Computed values

DFT (PBE) run on Pd2RuTa2 (space group Immm, #71) finished: smallest unscreened plasma frequency for any polarisation direction = 3.21 eV, free-carrier plasma frequency along the direction where it is highest = 5.25 eV, vF (rms) = 4.04 10⁵ m/s, ρλ = 10.1 10⁻¹⁶ Ω m², ρλ figure of merit along the optimum axis = 7.9 10⁻¹⁶ Ω m², worst-axis ρλ product = 20.6 10⁻¹⁶ Ω m²